{"compound": "Y2LuAu5", "space_group": "Amm2", "method": "PET-OMAD-S (machine-learned potential)", "compression modulus [GPa]": 99}
{"compound": "SnSi5C4Ge2", "space_group": "No. 25", "system": "substitutional N impurity at the C site (site 1 of 4), 1 in 16", "method": "r²SCAN+D3(BJ)-ATM", "density of states within about 0.4 eV of the Fermi energy [states/eV per atom]": 0.130}
{"compound": "CsNaHgTe2(100) surface", "space_group": "No. 119", "system": "11.9 Å film", "method": "WC", "electron affinity (EA) [eV]": 3.3}
{"compound": "HgAs2(11-20) surface", "space_group": "No. 164", "system": "9.2 Å film", "method": "DFT-HSE06", "calculated minimum direct band gap [eV]": 1.149}
{"compound": "Mg3SeTe2", "space_group": "No. 9", "method": "PBE0", "calculated maximum gap around the Fermi energy [eV]": 3.810, "calculated ε(lowest unoccupied) − ε(highest occupied) [eV]": 3.810}
{"compound": "MoFe2Al(110) surface", "space_group": "No. 225", "system": "8.2 Å film", "method": "DFT-PBEsol", "remark": "not the ground state", "density of states within about 0.2 eV of the Fermi energy [states/eV per atom]": 0.893, "near-EF spin polarization [%]": -16.78, "maximum atom-resolved spin moment [μ_B]": 0.909}
{"compound": "Mo3VS3Te5", "space_group": "P1", "system": "W substituting for Mo (site 1 of 3), 1 in 6", "method": "r²SCAN+rVV10", "a-axis length [angstrom]": 3.401, "cell length b [angstrom]": 5.901, "c-axis lattice parameter [angstrom]": 13.85, "⟨dNN⟩ (dopant site, 6-fold coordination) [angstrom]": 2.574, "volumetric strain based on volume per atom [%]": 0.076}
{"compound": "PbCdSnS3", "space_group": "P3m1", "system": "(11-20) surface, 4.0 Å film", "method": "r²SCAN+rVV10", "surface energy per unit area [J/m²]": 0.3}
{"compound": "VRh2Ga", "space_group": "No. 139", "system": "substitutional Fe impurity at the Rh site, 1 in 16", "method": "DFT-r2SCAN", "ΔE_sub [eV]": 1.0}
{"compound": "FeRh5Pt4", "space_group": "No. 123", "system": "substitutional Ni impurity at the Pt site (site 2 of 2), 25% Ni", "method": "GAM", "remark": "not the ground state", "density of states within about 0.4 eV of the Fermi energy [states/eV per atom]": 1.445, "near-EF spin polarization [%]": -18.76, "net spin magnetization integrated over the cell [μ_B]": 8.392, "maximum atom-resolved spin moment [μ_B]": 3.222}
{"compound": "ScFe6Ge6(10-11) surface", "space_group": "No. 191", "system": "3.8 Å film", "method": "LDA+SOC", "remark": "not the ground state", "density of states within about 0.2 eV of the Fermi energy [states/eV per atom]": 1.069, "maximum atom-resolved spin moment [μ_B]": 2.122, "magnitude of the largest atomic orbital magnetic moment [μ_B]": 0.069}
{"compound": "Pd2Zn3Al2", "space_group": "C2/m", "system": "(100) surface, 8.7 Å film", "method": "TASK", "calculated band gap [eV]": 0.0}
{"compound": "TaV4Ga3(100) surface", "space_group": "No. 71", "system": "8.5 Å film", "method": "DFT-PBEsol", "surface energy per unit area [J/m²]": 2.3}
{"compound": "MnCo2(001) surface", "space_group": "No. 63", "system": "3.9 Å film", "method": "DFT-PBEsol", "work function Φ [eV]": 5.2}
{"compound": "Cs2KMoCl6", "space_group": "No. 225", "method": "revTPSS", "remark": "doubtful", "conduction-band effective mass [m₀]": 2.13}
{"compound": "Al2InGaSe2S2", "space_group": "Cm", "method": "r²SCAN+D3(BJ)", "heat of formation [eV per atom]": -0.8}